First-principles data

MACE-MPA-0 (machine-learned potential) gives ScZrZn6 (P-6m2) a bulk modulus of 81 GPa.

PBEsol gives GaScAl2N4 (Cm) a bulk modulus of 233 GPa.

EAM (force field) gives PtPdAg4 (Pmmm) a bulk modulus of 144 GPa.

PET-OMat-S (machine-learned potential) gives CsCuCdTe2 (Cmme) a bulk modulus of 13 GPa.

PET-OMat-S (machine-learned potential) predicts that B7N2P4As (R3m) has a bulk modulus of 170 GPa.

PBEsol gives Mg3YPd4 (P4/mmm) a bulk modulus of 101 GPa.

PBEsol gives Cs4SnPb3Sb4 (P3m1) a bulk modulus of 21 GPa.

PET-OMat-S (machine-learned potential) gives GaAl4N5 (Immm) a bulk modulus of 258 GPa.